DFT results

formula, space group, system, functional, remark, result
LaHfGe3, P63/mmc, -, GGA-PBEsol, -, V/N 21.3 Å³/atom
tetragonal MgY2Sc, P4mm, "neutral Mg on the Sc site, periodic cell with 32 atoms", HISS, -, average DOS within approximately ±0.4 eV of the Fermi level 0.954 states/eV per atom
monoclinic Y3Ag2Si4, C2/m, "Al-on-Si substitution (next to 2 Ag and 1 Si), substituted fraction x = 1/12", LDA, -, average DOS within approximately ±0.4 eV of the Fermi level 0.425 states/eV per atom
Ca2NbNi3As4, C222, -, TM, -, average DOS within approximately ±0.4 eV of the Fermi level 0.498 states/eV per atom
tetragonal Li2CaHfF8, I-4, "Zn-on-Li substitution (site 2 of 2), substituted fraction x = 1/4", r²SCAN, -, net spin magnetisation per cell 1 μ_B; largest local magnetic moment (spin contribution) 0.277 μ_B
triclinic RbAg3Br6, P1, -, LDA, doubtful: it includes the strain energy of another functional's geometry, formation enthalpy -0.76 eV per atom
Y3Rh, Pnma, "(100) surface, 10.6 Å film", r²SCAN, -, mean nearest-neighbour distance 2.753 Å; slab thickness between the outermost nuclei 9.785 Å; separation of the closest pair of atoms 2.599 Å
orthorhombic Mg3Pd3Ga2, Cmcm, "(010) slab, 9.9 Å thick layer", HSE, doubtful: it includes the strain energy of another functional's geometry, γ_surf 0.96 J m-2
monoclinic InGaAsSb, Cm, "(010) slab, 10.8 Å thick layer", HSE, -, calculated band gap 1.23 eV
tetragonal Au4GaSnSb2, I4/mmm, "neutral vacancy on the Sb sublattice, 32-atom supercell, referenced to the pure elements", r²SCAN+D3(BJ)+SOC, doubtful: it includes the strain energy of another functional's geometry, formation enthalpy 1.40 eV
triclinic RaI4, P-1, -, PET-MAD-S 1.6 (machine-learned potential), -, Voigt–Reuss–Hill shear modulus 5.91 GPa; VRH Young's modulus 15.35 GPa; Poisson's ratio from the Hill-averaged bulk and shear moduli 0.299; aggregate compressional wave velocity VP 1.941 km s⁻¹; polycrystalline transverse sound velocity 1.039 km s⁻¹; ΘD (elastic) 97.49 K
orthorhombic CaLa2Ni2, Cmmm, "(100) slab, 4.1 Å thick layer", HSE, -, calculated band gap 0.00 eV